Simulation summary

- gas-phase insertion reaction of GeH2 with B(CH3)3 giving CH3B(CH3)GeH2CH3: ωB97X-D3(BJ) boron–carbon distance across the broken bond in the product 3.38 Å, Mayer's bond order for the ruptured boron-carbon bond in the reaction product 0.00, product B-Ge bond length (bond formed by the reaction) 2.07 Å, Mayer bond order (MBO) of the newly formed B–Ge bond in the product 0.99, product Ge-C bond length (bond formed by the reaction) 1.96 Å, Mayer bond order (MBO) of the newly formed Ge–C bond in the product 1.07